Task: estimate the a mean-field microkinetic model on RPBE//rev-vdW-DF2 (worse than guessing on published processes) result for three-step thermal ALD of TiSi2 on silicon-terminated C54-phase TiSi2(111) with TiI4, Si2Cl6 and H2 pulsed in that order (doses: 10 Pa for 2 s then 100 Pa for 10 s then 100 Pa for 10 s, with 5 s purges) (remark: this model missed its lab check; saturation is unsure, as dense layers rebuild the surface; no growth of TiSi2; that may be false, as this functional puts deposition too far uphill).
Answer: net Si gain per ALD cycle at a substrate temperature of 400 °C 0.00 atoms/nm² and net Ti gain per ALD cycle at a substrate temperature of 400 °C 0.00 atoms/nm²

Task: estimate the a mean-field microkinetic model on optB88-vdW//rev-vdW-DF2 (worse than guessing on published processes) result for thermal ALD of WSi2 on Si-terminated tetragonal WSi2(112) from WOF4, then SiH3Cl (doses: 10 Pa for 2 s then 100 Pa for 10 s, with 5 s purges) (remark: this model missed its lab check; some by-products' volatility is assumed; saturation is unsure, as dense layers rebuild the surface; no growth of WSi2, with solid SiO2 favoured; that may be false, as this functional puts deposition too far uphill).
Answer: net Si gain per ALD cycle at a substrate temperature of 100 °C 0.00 atoms/nm² and net W gain per ALD cycle at a substrate temperature of 100 °C 0.00 atoms/nm²